First-principles data

an O vacancy near the interface of an amorphous HfO2 layer on a WS2 monolayer (4.3 Å from interface 2 in a-HfO2, coordinated by 4 Hf) was studied in HISS (remark: one site in one model; shallow levels aren't counted; includes a wider rearrangement of the stack; a lower structure may be missing), where its stable net charge for a Fermi energy anywhere between the band edges of the WS2 monolayer equals 2 e.